crystal & symmetry & case & method & remark & result \\
\hline
tetragonal Sr$_{2}$PtH$_{4}$ & I4/mmm, tetragonal & - & DFT (PBEsol) & - & harmonic average of the effective mass of holes over crystal directions 0.533 m_e; modulus of rigidity (Hill average) 26.33 GPa; Young's modulus (Voigt–Reuss–Hill average) 66.67 GPa; second-order elastic constant C$_{11}$ 93.86 GPa; second-order elastic constant C$_{12}$ 23.48 GPa \\
C4H5N2O3P & P21/c & - & rVV10 & doubtful & harmonic average of the effective mass of holes over crystal directions 2.648 m_e \\
hexagonal InGaS$_{3}$ & P6$_{1}$, hexagonal & - & DFT (PBEsol) & - & harmonic average of the effective mass of holes over crystal directions 4.304 m_e \\
rhombohedral InGaMgO$_{4}$ & R3m, rhombohedral & ε$_{biax}$ = -1.6% in the (0001) plane & DFT-LDA & doubtful & harmonic average of the effective mass of holes over crystal directions 2.640 m_e \\
Sc2GaF9 & P-3m1 & -3.6% uniaxial strain along [0001] & BEEF-vdW & doubtful & harmonic average of the effective mass of holes over crystal directions 3.310 m_e \\
orthorhombic KAsO$_{3}$ & Immm, orthorhombic & - & DFT (r2SCAN) & doubtful & harmonic average of the effective mass of holes over crystal directions 2.806 m_e \\
tetragonal CaTiO3 & I4/mcm & - & AM05 & doubtful & harmonic average of the effective mass of holes over crystal directions 1.865 m_e \\
orthorhombic SrSnO$_{3}$ & Pnma, orthorhombic & [001]–[010] shear strain: +3.6% & r2SCAN+D3(BJ)-ATM & - & harmonic average of the effective mass of holes over crystal directions 1.829 m_e; total energy per atom referenced to zero strain 4.792 meV/atom; shearing stress (τ) 3.233 GPa \\
monoclinic AsOFCl$_{2}$ & P2$_{1}$/c, monoclinic & pressure: 4 GPa & r2SCAN+D3(BJ) & doubtful & harmonic average of the effective mass of holes over crystal directions 5.461 m_e \\
rhombohedral H$_{4}$MnAs$_{3}$NS$_{6}$ & R3, rhombohedral & - & DFT (PBEsol) & - & harmonic average of the effective mass of holes over crystal directions 1.251 m_e; largest atomic spin magnetic moment 4.164 μ_B \\
Pb3ZnSTe3 & R3m & - & DFT (r2SCAN) & - & harmonic average of the effective mass of holes over crystal directions 0.458 m_e; second-order elastic constant C$_{11}$ 38.64 GPa; second-order elastic constant C$_{12}$ 20.22 GPa; second-order elastic constant C$_{13}$ 20.19 GPa; second-order elastic constant C$_{33}$ 59.48 GPa \\
CdPb4Se5 & I4/mmm & - & optPBE-vdW & - & harmonic average of the effective mass of holes over crystal directions 0.273 m_e \\
orthorhombic Sr$_{2}$Ca$_{2}$SiGe & Imma, orthorhombic & ε$_{biax}$ = +3% in the (001) plane & DFT (PBEsol) & - & harmonic average of the effective mass of holes over crystal directions 0.388 m_e; total energy per atom referenced to zero strain 7.344 meV/atom; average in-plane normal stress (+ tensile, − compressive) 1.243 GPa \\
C6H3F3 & C2/c & - & r2SCAN+D4 & doubtful & harmonic average of the effective mass of holes over crystal directions 7.209 m_e \\
NaAuI6 & P-1 & - & r2SCAN+SOC & doubtful & harmonic average of the effective mass of holes over crystal directions 0.554 m_e \\
brannerite-type ZnV$_{2}$O$_{6}$ & - & ε$_{biax}$ = +3% in the (010) plane, all other strains zero & DFT (PBEsol) & - & harmonic average of the effective mass of holes over crystal directions 1.482 m_e; total energy per atom referenced to zero strain 7.681 meV/atom; average in-plane normal stress (+ tensile, − compressive) 3.627 GPa \\
trigonal CaZrSO$_{6}$ & P312, trigonal & - & DFT (r2SCAN) & doubtful & harmonic average of the effective mass of holes over crystal directions 3.701 m_e \\
triclinic PbBiAsSe$_{5}$ & P-1, triclinic & - & HISS & doubtful & harmonic average of the effective mass of holes over crystal directions 0.698 m_e \\
C18H4Cl4As4S4 & P-1 & -1.5% uniaxial strain along [001] & HSE06+D3(BJ) & doubtful & harmonic average of the effective mass of holes over crystal directions 2.307 m_e \\
orthorhombic BaAl$_{2}$B$_{2}$O$_{7}$ & Cmcm, orthorhombic & - & r2SCAN+rVV10 & - & harmonic average of the effective mass of holes over crystal directions 2.392 m_e \\
tetragonal ScPb$_{2}$NbO$_{6}$ & P4/mmm, tetragonal & - & DFT (r2SCAN) & doubtful & harmonic average of the effective mass of holes over crystal directions 0.499 m_e \\
tetragonal InAl$_{4}$Sb$_{4}$As & I-4, tetragonal & - & rSCAN & - & harmonic average of the effective mass of holes over crystal directions 0.195 m_e \\
monoclinic Pb$_{2}$MgZnTe$_{4}$ & Pm, monoclinic & - & TASK & - & harmonic average of the effective mass of holes over crystal directions 0.539 m_e \\
monoclinic MgHgZn$_{2}$TeSe$_{3}$ & Cc, monoclinic & - & DFT (r2SCAN) & - & harmonic average of the effective mass of holes over crystal directions 0.248 m_e; total energy with respect to the Cm configuration with 67% unlike-atom pairs -2.772 meV/atom \\
rhombohedral SbNi$_{2}$GaO$_{6}$ & R3, rhombohedral & - & DFT (PBEsol) & doubtful: the gap is so narrow that the bands may be inverted & harmonic average of the effective mass of holes over crystal directions 3.502 m_e \\
tetragonal SrWO$_{4}$ & - & under uniaxial strain of +1.5% in the [110] direction & mBJ & - & harmonic average of the effective mass of holes over crystal directions 3.158 m_e \\
Cd4GeSiO8 & P2/m & +2.4% biaxial strain in the (010) plane & rev-vdW-DF2 & - & harmonic average of the effective mass of holes over crystal directions 1.786 m_e; total energy per atom referenced to zero strain 13.10 meV/atom; average in-plane normal stress (+ tensile, − compressive) 7.240 GPa \\
triclinic Ag$_{4}$SiGeS$_{6}$ & P1, triclinic & - & MS2 & doubtful & harmonic average of the effective mass of holes over crystal directions 1.529 m_e \\
tetragonal C$_{8}$H$_{32}$N$_{4}$O$_{16}$P$_{4}$ & I-4, tetragonal & pressure: 2 GPa & HSE06+D3(BJ) & doubtful & harmonic average of the effective mass of holes over crystal directions 7.056 m_e \\
Mo4SeTe7 & P3m1 & -3.6% biaxial strain in the (0001) plane, other dimensions held & DFT-LDA & doubtful: the gap is so narrow that the bands may be inverted & harmonic average of the effective mass of holes over crystal directions 0.619 m_e \\
monoclinic Ge$_{2}$H$_{4}$O$_{2}$SSe & Pc, monoclinic & pressure: 3 GPa & GAM & - & harmonic average of the effective mass of holes over crystal directions 1.085 m_e \\
RbLiZrF6 & P312 & - & hybrid DFT (HSE06) & doubtful & harmonic average of the effective mass of holes over crystal directions 6.329 m_e \\